Within RPBE-D3//r2SCAN+rVV10, Mo(NtBu)2(NMe2)2 adsorbed on amorphous SiO2 with 2.1 OSiMe3 and 2.1 OH per nm² (molecularly adsorbed at 0.69 per nm²) (remark: not checked against measurements; one small patch, and a learned potential made the glass; the surface is metastable, as it has a lower form) is found to have a ΔE_ads (negative means binding) of -0.88 eV.

adsorbed N2 on tetragonal MoSi2(112) (Si termination, 9.7 N/nm² preadsorbed) (cell cross-section 1.24 nm^2) was studied in rev-vdW-DF2 (remark: this method missed its lab check on clean surfaces; the surface itself rearranges; the layer has a lower arrangement that the search missed; may include a further rebuilding of the surface), where its binding energy to the surface (negative if bound) equals -0.14 eV and its adsorption energy difference from the bare surface (positive if weaker) equals -0.02 eV.